Computed values

* TiZr2 (P6/mmm, hexagonal): SevenNet-0 (machine-learned potential) lowest optical phonon at the zone centre (negative if imaginary) -58.92 cm⁻¹
* In4Ga3P7 (R3m, rhombohedral): PBEsol lowest optical phonon at the zone centre (negative if imaginary) 33.18 cm⁻¹
* InAl2PAs2 (I-4m2): LDA lowest optical phonon at the zone centre (negative if imaginary) 64.36 cm⁻¹
* Sn3SiGe4 (Amm2), -0.5% biaxial strain in the (100) plane: MACE-MPA-0 (machine-learned potential) lowest optical phonon at the zone centre (negative if imaginary) 43.40 cm⁻¹
* ScNi2Al (P63/mmc, hexagonal): PBEsol lowest optical phonon at the zone centre (negative if imaginary) 110.3 cm⁻¹, resistivity from phonons at 300 K (in the basal plane) 19.94 μΩ cm, resistivity from phonons at 300 K (along c) 30.33 μΩ cm, electron-phonon coupling constant λ 0.437, electrons' mean free path at 300 K 4.726 nm
* In2O3 (R-3): PBEsol lowest optical phonon at the zone centre (negative if imaginary) 107.7 cm⁻¹
* B4PAsSb2 (R3m, rhombohedral), ε_[11-20] = +0.5%, uniaxial: PET-OMAD-S+D3(BJ) (machine-learned potential) lowest optical phonon at the zone centre (negative if imaginary) 74.88 cm⁻¹
* gahnite (ZnAl2O4), -3% equibiaxial strain in (110): r²SCAN+D3(BJ)-ATM lowest optical phonon at the zone centre (negative if imaginary) 196.4 cm⁻¹, mean electronic relative permittivity 3.195, long-wavelength refractive index (mean over directions) 1.787 [lab value: unstrained ZnAl2O4 (gahnite, Fd-3m): refractive index 1.8 (at 589 nm, approximate value)]
* Sc2HfTe4 (Cmmm, orthorhombic), -1% equibiaxial strain in (001): r2SCAN lowest optical phonon at the zone centre (negative if imaginary) 43.02 cm⁻¹
* B3 BeS, [001] axis strained by +2%, remaining dimensions unchanged: PBEsol lowest optical phonon at the zone centre (negative if imaginary) 561.3 cm⁻¹
* antiperovskite Sc3InN (Pm-3m), -3.6% uniaxial strain along [110]: HISS lowest optical phonon at the zone centre (negative if imaginary) 157.1 cm⁻¹
* CoNiAg4 (P4/mmm), on the lattice of CoNiCu4: r2SCAN lowest optical phonon at the zone centre (negative if imaginary) 106.8 cm⁻¹
* Ru3WO8 (Immm, orthorhombic): r2SCAN lowest optical phonon at the zone centre (negative if imaginary) -192.2 cm⁻¹
* BeCd2ZnTe4 (R3m, rhombohedral): PBE0+SOC lowest optical phonon at the zone centre (negative if imaginary) 28.36 cm⁻¹
* TiRuWN3 (P-6): PBEsol lowest optical phonon at the zone centre (negative if imaginary) -196.4 cm⁻¹
* TaMo5 (Cmmm, orthorhombic), +1% equibiaxial strain in (001): PET-OMAD-S (machine-learned potential) lowest optical phonon at the zone centre (negative if imaginary) 152.7 cm⁻¹
* ω-Nb (P6/mmm, hexagonal): PBEsol lowest optical phonon at the zone centre (negative if imaginary) -172.6 cm⁻¹
* ZnAl4As4S (R3m), +2.4% biaxial strain in the (0001) plane: r2SCAN lowest optical phonon at the zone centre (negative if imaginary) 54.09 cm⁻¹, mean electronic relative permittivity 7.792, long-wavelength refractive index (mean over directions) 2.791
* In2Se (R-3m, rhombohedral): PET-MAD-S 1.6 (machine-learned potential) lowest optical phonon at the zone centre (negative if imaginary) 49.43 cm⁻¹
* B2 PdCu, -1% equibiaxial strain in (111): LDA lowest optical phonon at the zone centre (negative if imaginary) 225.1 cm⁻¹
* ordered Ba0.5Sr0.5TeO3 (R-3, rhombohedral): r²SCAN+D4 lowest optical phonon at the zone centre (negative if imaginary) 74.31 cm⁻¹, mean electronic relative permittivity 3.337, long-wavelength refractive index (mean over directions) 1.827, birefringence (extraordinary less ordinary index) -0.164
* Al2AsPSe6Te2 (P1), on the lattice of Ga2AsPSe6Te2: PBEsol lowest optical phonon at the zone centre (negative if imaginary) 32.01 cm⁻¹
* Li2TeIBr5 (Cm), +2% uniaxial strain along [100], other dimensions held: rVV10 lowest optical phonon at the zone centre (negative if imaginary) 54.56 cm⁻¹
* ZnSeF (C2, monoclinic): MACE-MPA-0+D3(BJ) (machine-learned potential) lowest optical phonon at the zone centre (negative if imaginary) 78.68 cm⁻¹
* Mg2PtCu (Fm-3m, cubic): PBEsol lowest optical phonon at the zone centre (negative if imaginary) 96.50 cm⁻¹, electron-phonon coupling constant λ 0.315, electrons' mean free path at 300 K 16.53 nm
* CsCl2 (C2/m, monoclinic): r2SCAN lowest optical phonon at the zone centre (negative if imaginary) 21.38 cm⁻¹, mean electronic relative permittivity 2.965, long-wavelength refractive index (mean over directions) 1.722
* CdMg2S2Se (R3m, rhombohedral), at a pressure of 4 GPa: HSE06 lowest optical phonon at the zone centre (negative if imaginary) 40.33 cm⁻¹
* LaAgSi (I41md), +2.4% biaxial strain in the (001) plane, other dimensions held: r2SCAN lowest optical phonon at the zone centre (negative if imaginary) 60.96 cm⁻¹
* CdBi2Te2Se2 (C2, monoclinic): HSE06 lowest optical phonon at the zone centre (negative if imaginary) 33.02 cm⁻¹
* Cu3Sn (P63/mmc, hexagonal), +3% equibiaxial strain in (11-20): BEEF-vdW lowest optical phonon at the zone centre (negative if imaginary) 75.22 cm⁻¹
* Mg3Sc2Fe (P4/mmm, tetragonal): MACE-MPA-0 (machine-learned potential) lowest optical phonon at the zone centre (negative if imaginary) 86.84 cm⁻¹
* LiGeN (P63mc, hexagonal): PBEsol lowest optical phonon at the zone centre (negative if imaginary) 43.85 cm⁻¹